## YIn2SnSe4 (No. 10)
r2SCAN+rVV10 results
states at the Fermi level: 0.30 per eV per atom

## La2CuAu3Zn4 (No. 115)
r2SCAN results
states at the Fermi level: 0.74 per eV per atom

## Fe2CoNi5 (Pbam)
r2SCAN results
states at the Fermi level: 0.39 per eV per atom

## Hf2Zr3Zn (P4/mmm)
r2SCAN results
states at the Fermi level: 1.23 per eV per atom